First-principles data

When La₃Pd₄In₂ in C2/m is calculated with r²SCAN, the single-crystal elastic constant C46 is 1.5 GPa.
We ran r2SCAN+rVV10 on ordered Hg₀.₅Cd₀.₅Te in Cm and found that its single-crystal elastic constant C46 is -0.4 GPa.
We ran r²SCAN on Pd₂In in Pnma and found that its single-crystal elastic constant C11 is 213 GPa, its single-crystal elastic constant C12 is 124 GPa, its single-crystal elastic constant C13 is 84.9 GPa, its single-crystal elastic constant C22 is 183 GPa, its single-crystal elastic constant C23 is 138 GPa and its single-crystal elastic constant C33 is 231 GPa.
We ran r²SCAN on Ca₂MgIn₂ in C2/m and found that its single-crystal elastic constant C46 is 1.1 GPa.